Simulation summary

With DFT (r2SCAN), we obtain for WSi2C3 in Imm2 (+1.5% uniaxial strain along [001]) an a-axis lattice constant of 3.024 angstrom, a b-axis length of 9.551 angstrom, a cell length c of 4.682 angstrom, a D_calc of 6.779 g cm⁻³, a mean nearest-neighbour distance of 1.907 angstrom and a minimum distance from Si to its nearest neighbors of 1.879 angstrom.

With hybrid DFT (HSE06), we obtain for PbFeO3 in Pm-3m (remark: without LO-TO splitting) a highest phonon wavenumber at q = 0 (without LO–TO splitting) of 469 1/cm.